DFT results

fluorinated α-phase Al₂O₃(0001) with 15.3 F per square nanometre, ligand transfer F* + BI3 → I* + BFI2, which hands I to a top Al atom (originally bonded to 3 O and 3 F), surface unit cell of 1.37 nm²
functional: r²SCAN+rVV10
remark: not checked against measurements; a surface atom is also pulled from its site
E(adsorbed products) − E(separated reactants): 1.71 eV

a bilayer of GaSe-type GaInS2 (S-In-Ga-S from the bottom) on SnSe2 sliding from AbC AccA to AbC BaaB stacking, sites lettered from the bottom, anions in capitals, strained to a common lattice
functional: optB86b-vdW
remark: not checked against measurements; sensitive to the choice of valence shells
interlayer binding energy (in AbC AccA stacking): 19.47 meV/Å²
activation energy for interlayer sliding from AbC AccA stacking: 17.39 meV per unit cell
interlayer sliding barrier per unit area leaving AbC AccA stacking: 1.410 meV Å⁻²
sliding barrier out of AbC BaaB stacking: 12.21 meV per unit cell
maximum interlayer shear stress for sliding out of AbC AccA stacking: 295 MPa